Ga3Sc6Au2AgO15 in Cm by an optimally tuned hybrid (PBE-based) => tuned share of exact exchange at short range 31.5 %, spread of the Wannier function that it's tuned on 1.28 Å²
CsBa2Nb3O10 in P4/mmm by an optimally tuned hybrid (PBE-based) => tuned share of exact exchange at short range 20.1 %, spread of the Wannier function that it's tuned on 1.67 Å²
CsAs2S3 in Imm2 by an optimally tuned hybrid (PBE-based) => tuned share of exact exchange at short range 30.1 %, spread of the Wannier function that it's tuned on 2.55 Å²
V7YO19 in P6_3mc by an optimally tuned hybrid (PBE-based) => tuned share of exact exchange at short range 22.6 %, spread of the Wannier function that it's tuned on 1.08 Å²
Al3GaBe2O8 in P2_1/c by an optimally tuned hybrid (PBE-based) => tuned share of exact exchange at short range 33.2 %, spread of the Wannier function that it's tuned on 0.87 Å²
Zn2O2H2 in Cmc2_1 by an optimally tuned hybrid (PBE-based) => tuned share of exact exchange at short range 43.3 %, spread of the Wannier function that it's tuned on 1.61 Å²
sphalerite zinc telluride by an optimally tuned hybrid (PBE-based) => tuned share of exact exchange at short range 31.1 %, spread of the Wannier function that it's tuned on 3.74 Å²
TaCu2AgTe2Se2 in Cmm2 by an optimally tuned hybrid (PBE-based) => tuned share of exact exchange at short range 26.3 %, spread of the Wannier function that it's tuned on 3.30 Å²
BeZnTe2 in Pna2_1 by an optimally tuned hybrid (PBE-based) => tuned share of exact exchange at short range 33.4 %, spread of the Wannier function that it's tuned on 3.47 Å²
ZnTeO4 in P21/c by an optimally tuned hybrid (PBE-based) => tuned share of exact exchange at short range 25.4 %, spread of the Wannier function that it's tuned on 0.85 Å²
CuAc3SiSe7 in P6_3 by an optimally tuned hybrid (PBE-based) => tuned share of exact exchange at short range 34.0 %, spread of the Wannier function that it's tuned on 2.89 Å²
magnesium tin nitride in P-4m2 by an optimally tuned hybrid (PBE-based) => tuned share of exact exchange at short range 19.9 %, spread of the Wannier function that it's tuned on 1.41 Å²
Li2ZnGeS4 in Pc by an optimally tuned hybrid (PBE-based) => tuned share of exact exchange at short range 33.6 %, spread of the Wannier function that it's tuned on 2.06 Å²
CdPbCaF6 in P3m1 by an optimally tuned hybrid (PBE-based) => tuned share of exact exchange at short range 37.3 %, spread of the Wannier function that it's tuned on 1.46 Å²
Al2Ga4AuAg2Li3O12 in C2/m by an optimally tuned hybrid (PBE-based) => tuned share of exact exchange at short range 32.6 %, spread of the Wannier function that it's tuned on 0.93 Å²
ordered SiSe0.5S1.5 in P4_2/nmc by an optimally tuned hybrid (PBE-based) => tuned share of exact exchange at short range 35.5 %, spread of the Wannier function that it's tuned on 2.30 Å²
AlAuHf in F-43m by an optimally tuned hybrid (PBE-based) => tuned share of exact exchange at short range 9.9 %, spread of the Wannier function that it's tuned on 7.73 Å²
Ti3GeO8 in P-4m2 by an optimally tuned hybrid (PBE-based) => tuned share of exact exchange at short range 24.1 %, spread of the Wannier function that it's tuned on 0.95 Å²
ScCu2YS4 in P2/m by an optimally tuned hybrid (PBE-based) => tuned share of exact exchange at short range 28.2 %, spread of the Wannier function that it's tuned on 2.16 Å²
YAgCs2Cl6 in Fm-3m by an optimally tuned hybrid (PBE-based) => tuned share of exact exchange at short range 45.3 %, spread of the Wannier function that it's tuned on 1.70 Å²
ZnAl6As4Se4 in I-42m by an optimally tuned hybrid (PBE-based) => tuned share of exact exchange at short range 37.3 %, spread of the Wannier function that it's tuned on 2.39 Å²
ordered AlAs0.0625P0.9375 in P2/m by an optimally tuned hybrid (PBE-based) => tuned share of exact exchange at short range 32.5 %, spread of the Wannier function that it's tuned on 2.78 Å²
GaInLi2Te4 in I-4 by an optimally tuned hybrid (PBE-based) => tuned share of exact exchange at short range 35.1 %, spread of the Wannier function that it's tuned on 2.89 Å²
AgSrSeF in P4/nmm by an optimally tuned hybrid (PBE-based) => tuned share of exact exchange at short range 29.5 %, spread of the Wannier function that it's tuned on 2.43 Å²